Task: estimate the r2SCAN meta-GGA result for cubic Hf₄Ni₄Si₃Ge (P4̄3m) (remark: doubtful: it includes the strain energy of another functional's geometry).
Answer: HfNiSi–HfNiGe mixing energy (F4̄3m endmembers as reference) -0.103 meV per atom